Simulation summary

zircon (ZrSiO₄), Gd_{Si} | hybrid DFT (HSE06) | shortest Gd–O separation, defect charge +3: 2.02 Å | Gd off-site displacement, q = +3: 1.55 Å | shortest Gd–O separation, defect charge +2: 2.06 Å | Gd off-site displacement, q = +2: 1.37 Å | shortest Gd–O separation, defect charge +1: 2.04 Å | Gd off-site displacement, q = +1: 0.69 Å
amorphous In-Ga-Zn-O (In:Ga:Zn = 3:1:1), Zn atom (bonded to 4 O; 2.68 Å from the defect) at interstitial H (charge +1; as a hydroxyl; nearest metals In at 2.6 Å, Zn at 2.7 Å, In at 2.7 Å, Ga at 2.7 Å and In at 2.8 Å) | DFT (r2SCAN) (remark: such values missed their lab check; a learned potential made the glass) | ⁶⁷Zn quadrupole coupling constant (C_Q): -14.4 MHz | ηQ: 0.72
Ta(NH₂)(HF)F₄* decomposition to Ta(NH₂)F₄* and HF* over the N-terminated (10-11) facet of epsilon-TaN | harmonic transition-state theory on RPBE//rev-vdW-DF2 (remark: the barrier may be far too high, as the path may not begin at the reactant's lowest pose; no saddle, as the path falls straight to the products; a reactant or product has no intact minimum) | base-10 logarithm of the forward reaction rate constant in s⁻¹ at 200 °C: 5.6 | base-10 logarithm of the forward reaction rate constant in s⁻¹ at 300 °C: 7.1 | base-10 logarithm of the forward reaction rate constant in s⁻¹ at 400 °C: 8.1
beta-WB, r2SCAN structure, axes c < a < b | r2SCAN + SOC | G/A (ballistic) across (111): 1.03 ×10¹⁵ S/m²